Computed values

Crystal  Symmetry  System  Functional  Remark  Result
pristine (111) facet of Pt  -  ordered monolayer of the phosphonic acid C6H2F5O3P (R-PO(OH)2 → RPO3H* + ½ H2, R = pentafluorophenyl), grafting density 3 molecules/nm², 1 per simulation cell  r2SCAN+rVV10 on rev-vdW-DF2 geometries  this kind of calculation missed its lab check; such changes were mostly too negative  work function shift relative to the uncoated surface -0.37 eV
ZnInGaO4 (indium gallium zinc oxide)  No. 160  aluminum atom occupying a zinc lattice site (Al_Zn), modeled as ordered, q = +1 defects at 1E20/cm³, no phonon scattering by electrons or holes  PBEsol (partly with r2SCAN force constants) + T-matrix and Boltzmann transport  the same calculation in r2SCAN missed its lab check on dopants that give free carriers; the defect's scattering is probably a little low; the real, disordered material conducts heat much less well  c-axis lattice thermal conductivity κL at 300 K 15.7 W/(m·K)